First-principles data

WC predicts that α-AgGaO₂ (R3̄m, No. 166) (uniaxial strain ε = -0.8% along [0001]) has a strain energy E_s of 1.012 meV per atom and a longitudinal stress in uniaxial tension (+) or compression (−) of -3.394 GPa.
CHGNet 0.3.0 (machine-learned potential) gives hexagonal UCuSn (P6₃/mmc, No. 194) ((0001) biaxial strain, ε = +3%) a strain energy E_s of 5.922 meV per atom and a mean biaxial stress (tension positive) of 3.021 GPa.
PET-OMat-S (machine-learned potential) gives tetragonal Li₁₀SiP₂Se₁₂ (P4₂mc, No. 105) (+1% uniaxial deformation along [100], cell otherwise fixed) a strain energy E_s of 0.247 meV per atom and a longitudinal stress in uniaxial tension (+) or compression (−) of 0.346 GPa.
MACE-MPA-0 (machine-learned potential) predicts that tetragonal MoPd₈ (I4/mmm, No. 139) ((001) biaxial strain, ε = -1.5%) has a strain energy E_s of 4.161 meV per atom and a mean biaxial stress (tension positive) of -3.006 GPa.
PBEsol predicts that K3SbO4 (P-43n) (-4.5% biaxial strain in the (001) plane, other dimensions held) (remark: doubtful: two programs disagree under PBEsol) has a strain energy E_s of 25.80 meV per atom.
r2SCAN+D3(BJ) predicts that monoclinic C₃H₃BrN₂O₃ (P2₁/m, No. 11) ((100) biaxial strain, ε = +1%) has a strain energy E_s of 0.201 meV per atom and a mean biaxial stress (tension positive) of 0.288 GPa.
PET-OMat-S (machine-learned potential) predicts that InNi4Ga3 (R-3m) (+1.5% uniaxial strain along [11-20]) has a strain energy E_s of 1.031 meV per atom and a longitudinal stress in uniaxial tension (+) or compression (−) of 1.650 GPa.
PET-OMAD-S (machine-learned potential) predicts that Hf₂TlC MAX phase (+3% uniaxial deformation along [0001], cell otherwise fixed) has a strain energy E_s of 10.39 meV per atom and a longitudinal stress in uniaxial tension (+) or compression (−) of 6.150 GPa.
SevenNet-l3i5 (machine-learned potential) predicts that monoclinic WO3 (P21/c) (+1.5% biaxial strain in the (010) plane, other dimensions held) has a strain energy E_s of 5.043 meV per atom and a mean biaxial stress (tension positive) of 4.146 GPa.
r2SCAN+D3(BJ) predicts that trigonal SnPt₂S₂Se₄ (P3m1, No. 156) (+1.5% uniaxial deformation along [0001], cell otherwise fixed) has a strain energy E_s of 0.273 meV per atom and a longitudinal stress in uniaxial tension (+) or compression (−) of 0.382 GPa.
r2SCAN predicts that Ga5PAs4 (Imm2) (-1.5% biaxial strain in the (001) plane) has a strain energy E_s of 4.348 meV per atom and a mean biaxial stress (tension positive) of -2.050 GPa.
PBEsol gives orthorhombic Mg₂In₄AlZnSn₄ (I222, No. 23) ((010) biaxial strain, ε = -1.5%) (remark: doubtful) a strain energy E_s of 3.173 meV per atom.
PBEsol predicts that TiTa2Ge6 (C222) (+0.8% uniaxial strain along [001]) (remark: doubtful) has a strain energy E_s of 0.953 meV per atom.
r2SCAN+D4 predicts that rhombohedral In₄Te₂SeS (R3m, No. 160) ((0001) biaxial strain, ε = +2.25%) has a strain energy E_s of 6.820 meV per atom and a mean biaxial stress (tension positive) of 1.462 GPa.
CHGNet 0.3.0+D3(BJ) (machine-learned potential) gives K2LaNb5O15 (P4/mbm) (-1.2% biaxial strain in the (001) plane) a strain energy E_s of 3.882 meV per atom and a mean biaxial stress (tension positive) of -3.830 GPa.
PET-MAD-S 1.6 (machine-learned potential) predicts that trigonal NbSi₂O₆ (P3̄1m, No. 162) (+1.5% uniaxial deformation along [0001], cell otherwise fixed) has a strain energy E_s of 2.543 meV per atom and a longitudinal stress in uniaxial tension (+) or compression (−) of 5.787 GPa.